Computed values

rev-vdW-DF2 predicts that the band of the symmetric Si-H stretch of SiH2 bonded to Ge and Si (one mode per cell) at the reacting site after the step Si2H6(g) → Si2H5* + H* (at the two atoms of one dimer (bare Si and bare Ge)) on otherwise H-covered Si(001)-2×1 (2.4 nm² cell) (remark: the product may have lower forms) has a mean bond distance of the stretching bonds of 1.501 Å.

r²SCAN+rVV10 gives the band of the O-C stretch of CH3 bonded to O (the 2nd highest in wavenumber of 3 such; one mode per cell) at the reacting site after the step O-H* + Hf(OMe)4 → O-Hf(OMe)3* + MeOH on α-cristobalite SiO2(101) surface with 4.9 single silanol groups per nm² (1.6 nm² cell) (remark: the product may have lower forms) a mean bond distance of the stretching bonds of 1.414 Å, a Cartesian spring constant between the bonded atoms along the internuclear axis of 21.4 eV/Å² and a proportion of the band due to the named motion of 57 %.